DFT results

compound & symmetry & case & functional & remark & result \\
\hline
Y₂Au & Pnma & cadmium dopant on a gold site (Cd_Au), site fraction 1/8 & GGA-PBEsol & - & substitution energy 1.35 eV \\
Nb₂Co & - & (101)-oriented slab, ca. 10 Å thick, outermost cobalt exchanged for iron & HSE & - & calculated E_gap 0.00 eV \\
Mg₂LaAs₂ & - & (101̄1)-oriented slab, around 10 Å in thickness, indices relative to the ordered structure's axes, outermost As exchanged for P & HISS & - & calculated E_gap 0.00 eV \\
ScTe & P63/mmc & (11-20) surface, 4.1 Å film & HISS & - & electronic DOS in a window of about ±0.4 eV centered on the Fermi energy 0.538 states/eV per atom \\
LuLaO₂ (112̄0) & R3̄m & t_film = 6.7 Å & r2SCAN+D4 & - & surface energy σ 1.66 J m⁻² \\
orthorhombic antiperovskite Ba₃GeO & - & - & SOGGA & doubtful: it includes the strain energy of another functional's geometry & ΔHf -1.37 eV/atom \\
spinel Mg₂VO₄ & - & titanium dopant on a magnesium site (Ti_Mg), site fraction 1/8 & PBEsol+DMFT & - & largest lasting magnetic moment of any d shell in the paramagnetic regime 1.919 Bohr magnetons; maximum short-time (τ = 0) d-shell moment 2.163 Bohr magnetons \\
TaWMo₃N₅ & P3m1 & neutral antisite tantalum on the tungsten sublattice (Ta_W), supercell size: 40 atoms, reference: pure elements & r2SCAN+rVV10 & - & ΔEf -2.34 eV \\
Na2Ge3P3 & P-1 & - & HSE & - & calculated widest band gap in the vicinity of the Fermi level 1.762 eV; calculated electronic gap between occupied and empty levels 1.762 eV \\
ordered In₀.₅Ga₀.₅Sb & C222 & neutral vacant gallium site (Va_Ga) (site 1 of 2), 36-site supercell & GGA-PBEsol & - & electronic DOS in a window of about ±0.4 eV centered on the Fermi energy 0.431 states/eV per atom \\
Hf3S5Te & P31m & neutral F interstitial, 27-atom cell, from the pure elements & LDA & doubtful: it includes the strain energy of another functional's geometry & ΔEf -2.46 eV \\
Pt5S4Se6 & P-3m1 & neutral Se vacancy (site 3 of 3), 60-atom cell, from the pure elements & rev-vdW-DF2 & doubtful: it includes the strain energy of another functional's geometry & ΔEf 1.81 eV \\
Hf₂CrN₃ (001) & Immm & t_film = 4.6 Å & GGA-PBEsol & - & surface energy σ 3.16 J m⁻² \\
ordered Pt₂AgSe₃.₅S₀.₅ & C2 & close dopant pair & TM & doubtful: it includes the strain energy of another functional's geometry & energy change ΔE on forming the pair from isolated defects -0.025 eV \\
Co3NiO8 & R-3m & - & r2SCAN+rVV10 & doubtful: the cell's symmetry or starting geometry may have kept it from a lower structure & electronic DOS in a window of about ±0.4 eV centered on the Fermi energy 0.551 states/eV per atom; electron spin polarization in an energy window around EF -78.99 %; maximum spin magnetic moment on a single atom 0.731 Bohr magnetons \\
Cs₂TaBr₆ & Fm3̄m & - & GGA-PBEsol & - & electronic DOS in a window of about ±0.4 eV centered on the Fermi energy 0.747 states/eV per atom \\
MnPt2Sn4 & R-3m & - & HSE & - & electronic DOS in a window of about ±0.4 eV centered on the Fermi energy 0.283 states/eV per atom; electron spin polarization in an energy window around EF 7.70 %; maximum spin magnetic moment on a single atom 4.306 Bohr magnetons \\
ordered Ga₀.₈₇₅Al₀.₁₂₅P₀.₅As₀.₅ & R3m & cadmium dopant on a gallium site (Cd_Ga) (site 2 of 7), doped with 14.3% cadmium & HSE & doubtful: the moment doesn't fit the electron count, so bands are partly filled on this k-mesh & calculated widest band gap in the vicinity of the Fermi level 0.372 eV; calculated electronic gap between occupied and empty levels 0.000 eV; net spin magnetization integrated over the cell 0.555 Bohr magnetons; maximum spin magnetic moment on a single atom 0.276 Bohr magnetons \\
Sc₂CoAl₈ & P4/mmm & niobium dopant on a scandium site (Nb_Sc), site fraction 1/8 & GGA-PBEsol & - & substitution energy 0.73 eV \\
ordered W₀.₅Mo₀.₅S₀.₅Te₁.₅ & Cm & iodine dopant on a tellurium site (I_Te) (site 1 of 3), site fraction 1/12 & HSE & doubtful & calculated widest band gap in the vicinity of the Fermi level 0.605 eV \\
LaNiCuAl₂ (100) & P4/nmm & t_film = 4.2 Å & rMS-RPBEl & doubtful: it includes the strain energy of another functional's geometry & surface energy σ 1.23 J m⁻² \\
Pb₃Sn₂Se₄Te (112̄0) & R3m & t_film = 4.3 Å & GGA-PBEsol & - & calculated lowest direct band-gap energy E_dir 1.287 eV \\
Y2Co2Ga & P4/mbm & neutral Ga-on-Co antisite, 30-atom cell, from the pure elements & r2SCAN+rVV10 & - & ΔEf -0.88 eV \\
ScAsS & P4/nmm & (100) surface, 9.1 Å film & r²SCAN & - & average distance from each atom to its closest neighbor 2.560 Å; film thickness t from the outermost nuclear positions 7.733 Å; closest atom–atom distance 2.451 Å \\
SrPt2ZnGe & I-4m2 & (100) surface, 10.8 Å film & HSE & - & work function φ 3.80 eV \\
Ti₄Ru₅Si & P4/mmm & neutral vacant ruthenium site (Va_Ru) (site 1 of 3), 40-site supercell & HSE & - & electronic DOS in a window of about ±0.4 eV centered on the Fermi energy 0.189 states/eV per atom \\
AuBi₂Te (112̄0) & R3̄m & t_film = 8.3 Å & GGA-PBEsol & - & electronic DOS in a window of about ±0.2 eV centered on the Fermi energy 0.684 states/eV per atom \\
CaNi3Sb2 & C2/m & (100) surface, 7.1 Å film & r²SCAN & - & electronic DOS in a window of about ±0.2 eV centered on the Fermi energy 0.798 states/eV per atom \\
Ti₅ZnGa₂ (100) & I4/mmm & t_film = 4.0 Å & HISS & - & work function φ 4.05 eV \\
InSbSTe₂ & Pm & - & rVV10 & - & arithmetic mean of the Voigt and Reuss shear moduli 10.29 GPa; modulus of elasticity (Hill average) 28.03 GPa; Poisson's ratio νH in the Hill approximation 0.362 \\
Au₂GeSb (112̄0) & R3̄m & t_film = 5.9 Å & HSE & doubtful: it includes the strain energy of another functional's geometry & surface energy σ 0.56 J m⁻² \\
RhPt4Al5 & P4/m & (101) surface, 8.5 Å film & HISS & doubtful: it includes the strain energy of another functional's geometry & surface energy σ 1.71 J m⁻² \\